DFT results

La2NiCdO6 (space group R3), R3 order with 71% unlike pairs | DFT (PBEsol) | total energy with respect to the R-3 configuration with 57% unlike-atom pairs 144.8 meV atom⁻¹
CaRuPb2O6 (space group R3), R3 site ordering, fraction of unlike pairs = 71% | MACE-MPA-0 (machine-learned potential) | total energy with respect to the R-3 configuration with 57% unlike-atom pairs 51.10 meV atom⁻¹
La2FeHgO6 (space group R3), R3 site ordering, fraction of unlike pairs = 43% | SOGGA11 (remark: doubtful: it includes the strain energy of another functional's geometry) | total energy with respect to the R-3 configuration with 57% unlike-atom pairs 34.35 meV atom⁻¹